Calculated properties

β-Si3N4, +3% uniaxial strain along [11-20] by DFT (PBE) (remark: doubtful) => strain energy per atom 9.281 meV atom⁻¹
Sr2GaTaO6 (Fm-3m), +3% biaxial strain in the (110) plane, other dimensions held by DFT (PBE) => strain energy per atom 25.16 meV atom⁻¹, direction-averaged in-plane stress σip (positive for tension) 9.819 GPa
Cu12Sn3Sb (Pmm2), -0.75% biaxial strain in the (001) plane by DFT (PBE) (remark: doubtful) => strain energy per atom 0.833 meV atom⁻¹
InS, sheet, +6% biaxial strain in its plane by PET-OMat-S (machine-learned potential) => strain energy per atom 48.64 meV atom⁻¹, mean in-plane 2D stress (positive = tensile) 3.354 N/m